Crystal	System	Theory	Remark	Result
RhCl₃ + AlI₂ → AlClI₂ + RhCl₂ reaction with all species adsorbed on Al/Rh-terminated RhAl(110)	-	optB88-vdW//rev-vdW-DF2	this method puts whole depositions too far uphill; a pose with a barely broken bond is lower	energy of reaction with all species adsorbed separately -1.00 eV
P2_ad → 2 P_ad on Ir(211)	-	optB88-vdW//rev-vdW-DF2	not checked against measurements; a pose with a barely broken bond is lower	energy of reaction with all species adsorbed separately -1.42 eV
the reaction PF* → F* + P* on Ni/Si-terminated NiSi(111)	-	rev-vdW-DF2	not checked against measurements	energy of reaction with all species adsorbed separately -1.71 eV
clean Ru(0001)	reaction SiMe3Cl → C3H8ClSi* + H* (by C-H scission; SiMe3Cl = chlorotrimethylsilane), lateral cell area: 1.01 nm²	rev-vdW-DF2//r²SCAN+rVV10	not checked against measurements	reaction energy to the adsorbed products relative to the separated reactants (annealed surface) -1.24 eV